[HSE06 on r2SCAN geometries] amorphous In-Ga-Zn-O (In:Ga:Zn = 2:1:3), O atom (bonded to 2 In and 2 Zn; 3.13 Å from the defect) at interstitial H (charge +1; as a hydroxyl; nearest metals Zn at 2.5 Å, Zn at 2.5 Å, In at 2.7 Å, Zn at 2.7 Å and In at 3.0 Å) (remark: such values missed their lab check; a learned potential made the glass; the sign means little, as η is near 1): nuclear quadrupole coupling constant C_Q of ¹⁷O = -1.27 MHz